DFT results

Task: estimate the r2SCAN+rVV10 result for the (100) surface of Sc5Sb2Te2 (Cmce).
Answer: electron work function 3.74 eV

Q: What does r2SCAN+rVV10 give for the (100) surface of Li3Ba2NbN4 (C2/c)?
A: The surface energy is 0.90 J m⁻².

Task: estimate the MS2 result for BaPd4B (#62).
Answer: net magnetic moment μ 0.00 Bohr magnetons per atom

Q: What does r²SCAN give for the (001) surface of Li2SrSnO4 (I-42m) (remark: may be polar)?
A: The surface energy is 1.83 J m⁻².